Computed values

| Crystal | Space group | System | Functional | Specific surface energy [J/m2] |
|---|---|---|---|---|
| beta-calcium metaphosphate | - | (001) surface plane | r2SCAN | 0.5 |
| Sc5Rh2Al4 | Pbam | (041) surface | r2SCAN | 1.5 |
| Ni21Sb2P6 | Fm-3m | (110) surface, no spin | r2SCAN | 1.6 |
| N3 Y2 Zr2 | C2/m, no. 12 | (101) surface plane | PBEsol | 1.6 |